Simulation summary

When beta-arsenic telluride (space group R-3m) is calculated with optB86b-vdW, the calculated density is 6.29 g cm⁻³ and the signed distance to the hull of all other phases (positive above) is -5 meV per atom. In experiments on As2Te3 (monoclinic, C2/m), the density is 6.25 g/cm³.
When pyrochroite manganese(II) hydroxide is calculated with r2SCAN meta-GGA, the calculated density is 3.33 g cm⁻³, the signed distance to the hull of all other phases (positive above) is 3 meV per atom and the E_coh is 4.10 eV atom⁻¹. In the lab, it shows a density of 3.258 g/cm³ (pyrochroite, 291 K, specific gravity).
When RhZr7O16 (space group P1) is calculated with r2SCAN meta-GGA, the calculated density is 6.05 g cm⁻³, the signed distance to the hull of all other phases (positive above) is 78 meV per atom and the E_coh is 7.10 eV atom⁻¹.
When MgCdZn2Se4 (space group I-42m) is calculated with r2SCAN+rVV10, the calculated density is 4.90 g cm⁻³, the signed distance to the hull of all other phases (positive above) is 22 meV per atom and the E_coh is 3.11 eV atom⁻¹.
When Ru3AuAl4 (space group P4/mmm) is calculated with r2SCAN meta-GGA, the calculated density is 9.11 g cm⁻³, the signed distance to the hull of all other phases (positive above) is 33 meV per atom, the E_coh is 5.28 eV atom⁻¹ and the total DOS at the Fermi energy is 0.41 per eV per atom.
We ran r2SCAN meta-GGA on Ho3Rh9Sn3Si2 (space group P-62m) and found that its calculated density is 10.68 g cm⁻³, its signed distance to the hull of all other phases (positive above) is -49 meV per atom and its total DOS at the Fermi energy is 0.18 per eV per atom.
We ran r2SCAN meta-GGA on chalcopyrite-type CuPN2 and found that its calculated density is 5.33 g cm⁻³, its signed distance to the hull of all other phases (positive above) is 11 meV per atom and its E_coh is 4.48 eV atom⁻¹.
We ran r2SCAN meta-GGA on Ga2AlN3 (space group Cmc2_1) and found that its calculated density is 5.22 g cm⁻³, its signed distance to the hull of all other phases (positive above) is 1 meV per atom and its E_coh is 4.92 eV atom⁻¹.
When La4O4SeS2 (space group Amm2) is calculated with r2SCAN meta-GGA, the calculated density is 5.60 g cm⁻³, the signed distance to the hull of all other phases (positive above) is 2 meV per atom and the E_coh is 6.37 eV atom⁻¹.
When AgCuAl2Se4 (space group I-4) is calculated with r2SCAN meta-GGA, the calculated density is 4.88 g cm⁻³, the signed distance to the hull of all other phases (positive above) is 11 meV per atom and the E_coh is 3.75 eV atom⁻¹.
When BaGa2Se4 (space group Cccm) is calculated with r2SCAN+rVV10, the calculated density is 4.91 g cm⁻³, the signed distance to the hull of all other phases (positive above) is -29 meV per atom and the E_coh is 4.00 eV atom⁻¹. Measurements on it find a density of 4.78 g/cm³ (SrAl2Se4 type, directly measured density).
When CuScSnS3 (space group Cmc2_1) is calculated with r2SCAN+rVV10, the calculated density is 4.50 g cm⁻³, the signed distance to the hull of all other phases (positive above) is 29 meV per atom and the E_coh is 4.66 eV atom⁻¹.
When cubic barium fluoride (space group Fm-3m) is calculated with r2SCAN+rVV10, the calculated density is 4.97 g cm⁻³ and the E_coh is 5.56 eV atom⁻¹. As measured, BaF2 (Fm-3m) has a density of 4.89 g/cm³ (printed as specific gravity) and a cohesive energy of 5.296 eV per atom (atomization energy of the solid, per formula unit).
We ran r2SCAN meta-GGA on ordered Zr0.25Ti0.75N (space group Pm-3m) and found that its calculated density is 5.89 g cm⁻³, its signed distance to the hull of all other phases (positive above) is 74 meV per atom, its E_coh is 6.73 eV atom⁻¹ and its total DOS at the Fermi energy is 0.41 per eV per atom.
When Ag8IrV7F48 (space group P-1) is calculated with r2SCAN meta-GGA, the calculated density is 4.31 g cm⁻³, the signed distance to the hull of all other phases (positive above) is 0 meV per atom and the E_coh is 4.08 eV atom⁻¹.
We ran r2SCAN meta-GGA on Ta3B2 (space group P4/mbm) and found that its calculated density is 14.92 g cm⁻³, its signed distance to the hull of all other phases (positive above) is -31 meV per atom, its E_coh is 7.95 eV atom⁻¹ and its total DOS at the Fermi energy is 0.24 per eV per atom. In the lab, it shows a density of 15.01 g/cm³ (D5a, tetragonal).
We ran r2SCAN meta-GGA on LaAg2Bi2 (space group P4/nmm) and found that its calculated density is 9.25 g cm⁻³, its signed distance to the hull of all other phases (positive above) is 217 meV per atom, its E_coh is 3.18 eV atom⁻¹ and its total DOS at the Fermi energy is 0.37 per eV per atom.
When La2Cd2Zn15 (space group R-3m) is calculated with r2SCAN meta-GGA, the calculated density is 7.64 g cm⁻³, the signed distance to the hull of all other phases (positive above) is 14 meV per atom, the E_coh is 1.96 eV atom⁻¹ and the total DOS at the Fermi energy is 0.21 per eV per atom.
When copper(II) arsenate (space group P-1) is calculated with r2SCAN meta-GGA, the calculated density is 5.04 g cm⁻³, the signed distance to the hull of all other phases (positive above) is -19 meV per atom and the E_coh is 4.17 eV atom⁻¹. Experiment gives Cu3(AsO4)2 (monoclinic, P21/c) a density of 5.16 g/cm³.
When Y2Rh3Sn5 (space group Cmc2_1) is calculated with r2SCAN+rVV10, the calculated density is 8.64 g cm⁻³, the signed distance to the hull of all other phases (positive above) is -18 meV per atom, the E_coh is 5.14 eV atom⁻¹ and the total DOS at the Fermi energy is 0.39 per eV per atom.
We ran r2SCAN+rVV10 on SrCa2Al2O6 (space group R-3m) and found that its calculated density is 3.44 g cm⁻³ and its E_coh is 6.10 eV atom⁻¹.
When NdAu2Sn (space group P6_3/mmc) is calculated with r2SCAN meta-GGA, the calculated density is 11.75 g cm⁻³, the signed distance to the hull of all other phases (positive above) is 3 meV per atom and the total DOS at the Fermi energy is 0.45 per eV per atom.
We ran r2SCAN+rVV10 on K2CaPbO4 (space group P2/c) and found that its calculated density is 5.21 g cm⁻³, its signed distance to the hull of all other phases (positive above) is -17 meV per atom and its E_coh is 4.25 eV atom⁻¹.
When SrICl (space group Pnma) is calculated with r2SCAN+rVV10, the calculated density is 4.53 g cm⁻³, the signed distance to the hull of all other phases (positive above) is -34 meV per atom and the E_coh is 4.04 eV atom⁻¹. When SrICl (phase not stated) is measured, the density is 4.1 g/cm³ (Eu2+-doped).